First-principles data

Formula, System, Method, Remark, Result
gas-phase reaction TiCp2I2 → TiCp2I + I, -, ωB97M-V//PBE0-D3(BJ), "unsure, as CCSD(T) disagrees", "bond dissociation enthalpy, ΔH_298 141.5 kJ mol⁻¹; Gibbs free energy change of the reaction at 298 K and 1 bar 97 kJ mol⁻¹; Gibbs free energy change of the reaction at 500 K and 1 bar 66 kJ mol⁻¹; Gibbs free energy change of the reaction at 700 K and 1 bar 36 kJ mol⁻¹"
the gas-phase reaction ReF2 → ReF + F, -, CCSD(T)//PBE0-D3(BJ), a ground state's spin is unsure, "bond dissociation enthalpy, ΔH_298 540.5 kJ mol⁻¹"
gas-phase reaction SnH3(OtBu) → SnH3 + OtBu, -, ωB97M-V//PBE0-D3(BJ), not checked against measurements, "bond dissociation enthalpy, ΔH_298 324.0 kJ mol⁻¹; Gibbs free energy change of the reaction at 298 K and 1 bar 276 kJ mol⁻¹; Gibbs free energy change of the reaction at 500 K and 1 bar 241 kJ mol⁻¹; Gibbs free energy change of the reaction at 700 K and 1 bar 208 kJ mol⁻¹"
gas-phase reaction B(iBu)3 → B(iBu)2 + iBu, -, ωB97M-V//PBE0-D3(BJ), not checked against measurements, "bond dissociation enthalpy, ΔH_298 424.7 kJ mol⁻¹; Gibbs free energy change of the reaction at 298 K and 1 bar 359 kJ mol⁻¹; Gibbs free energy change of the reaction at 500 K and 1 bar 312 kJ mol⁻¹; Gibbs free energy change of the reaction at 700 K and 1 bar 265 kJ mol⁻¹"
gas-phase reaction Ti(MeCp)Br3 → Ti(MeCp)Br2 + Br, -, CCSD(T)//PBE0-D3(BJ), -, "bond dissociation enthalpy, ΔH_298 300.0 kJ mol⁻¹"
gas-phase reaction InCl2(hmds) → InCl2 + hmds, hmds: bis(trimethylsilyl)amido, ωB97M(2)//PBE0-D3(BJ), not checked against measurements, "bond dissociation enthalpy, ΔH_298 334.1 kJ mol⁻¹"
gas-phase reaction WOCl4(SMe2) → WOCl4 + Me2S, -, PBE0-D3(BJ), this method missed its lab check, "bond dissociation enthalpy, ΔH_298 71.4 kJ mol⁻¹; entropy of reaction, ΔS_rxn (T = 298 K, P = 1 bar) 160 J/(mol K)"
the gas-phase reaction BMe3(C2H4) → BMe3 + C2H4, -, r2SCAN-D4//PBE0-D3(BJ), this method missed its lab check; a ligand is only loosely held, "bond dissociation enthalpy, ΔH_298 4.4 kJ mol⁻¹"